Simulation summary

formula; symmetry; theory; remark; density ρ [g/cm^3]; experiment
CaRhSb2; P4/nmm; r2SCAN meta-GGA; -; 6.63; -
NpFe₄Al₈; I4/mmm, No. 139; r2SCAN meta-GGA; -; 5.88; -
La4NiGa3; Pmm2; r2SCAN meta-GGA; -; 6.46; -
Hf₄NbZn₃; P4/mmm, No. 123; r2SCAN meta-GGA; elastically unstable; 11.3; -
Mg2WN3; C2/c; r2SCAN meta-GGA; -; 6.44; -
Cs₂Cu₃CoF₁₂; P1, No. 1; r2SCAN+U; -; 4.55; -
Tl; Fm-3m; r2SCAN meta-GGA; -; 11.4; Tl (hcp, P63/mmc): density 11.85 g/cm³ (298 K)
K₄BiNp₃O₁₂; C2/m, No. 12; r2SCAN meta-GGA; -; 6.63; -
C14H10Br2HgN4S2; C2/c; r2SCAN+rVV10; -; 2.53; -
MnH2P3O10·2H2O; P2/c; r2SCAN+U+rVV10; -; 2.50; -
Rb2KVF6; C2/m; r2SCAN+U; -; 3.58; Rb2KVF6 (elpasolite, Fm-3m): density 3.59 g/cm³ (powder)
indium(I) selenide (In₂Se); Pnnm, No. 58; r2SCAN+rVV10; -; 6.15; In2Se (phase not stated): density 6.17 g/cm³
Sn8Bi; I4/mmm; r2SCAN meta-GGA; -; 7.71; -
orthorhombic NdNiO₃; -; r2SCAN+U; -; 7.48; -
Y₂ScIr₄Ga₃; P-4m2, No. 115; r2SCAN meta-GGA; -; 10.7; -
SrAl₂Sn₂; P-3m1, No. 164; r2SCAN meta-GGA; -; 4.48; -